DFT results

Compound	System	Functional	Remark	Isotropic component of the ¹⁷⁷Hf hyperfine tensor [MHz]	¹⁷⁷Hf anisotropic hyperfine parameter b (A∥ = a + 2b) [MHz]
baddeleyite-type HfO₂	complex formed by an In dopant on a Hf site and a Zr dopant on a Hf site, charge 0, spin 1/2, about C1 symmetry, nucleus: Hf with 7 O at 2.07 to 2.18 Å, 2.07 Å from the atom with the most spin	HSE06 hybrid DFT	the isotropic part lacks core polarization	-22.2	0.74